Calculated properties

VPd3 in Pm-3m was studied in PBEsol+DMFT, where its largest lasting moment of a d shell in the paramagnet equals 1.629 μB and its largest instantaneous moment of a d shell equals 2.385 μB.
Within HISS, the point defect Zn_In (site 2 of 2) in RbScIn2Cl6 in R3 (1 in 6) is found to have a calculated gap between filled and empty levels of 1.567 eV, a net spin moment of the cell of 1 μB and a largest spin moment on one atom of 0.403 μB.
Within MS2, Te substituting for P (site 2 of 2) in Ga3PAs2 in P3m1 (16.7% Te) is found to have a calculated widest gap near the Fermi level of 0.952 eV and a calculated gap between filled and empty levels of 0.000 eV.
Within evGW0@r²SCAN, the point defect Te_Pb (q = 0) (next to 3 Se and 3 Te) in ordered PbS0.25Se0.25Te0.5 in R-3m (32-atom cell) is found to have a calculated widest gap near the Fermi level of 0.454 eV and a calculated gap between filled and empty levels of 0.454 eV.